First-principles data

An O atom (bonded to 3 In and 1 Ga; 3.49 Å from the defect) at an O vacancy (charge 0; the missing O was bonded to 3 In and 1 Ga; nearest metals In at 1.5 Å, Ga at 1.8 Å, In at 2.6 Å, In at 2.7 Å and Ga at 3.2 Å) in InGaZnO4 (amorphous, low density, 5.53 g/cm³) was studied in HSE06 on r2SCAN geometries (remark: such values missed their lab check; a learned potential made the glass; includes a lasting rearrangement of the glass), where its ¹⁷O C_Q equals -2.53 MHz.